Computed values

At the HSE06 on r²SCAN geometries level, an O atom (bonded to 3 Ga; 2.71 Å from the defect) at an O vacancy holding one H (charge +1; as H on metal; the missing O was bonded to 1 In, 2 Ga and 1 Zn; nearest metals Zn at 2.0 Å, Ga at 2.2 Å, In at 2.3 Å, Zn at 3.3 Å and Ga at 3.4 Å) in amorphous InGaZnO$_4$ (a-InGaZnO$_4$) (remark: such values missed their lab check; a learned potential made the glass; includes a lasting rearrangement of the glass) shows a ¹⁷O quadrupolar coupling constant C_Q of 6.09 MHz.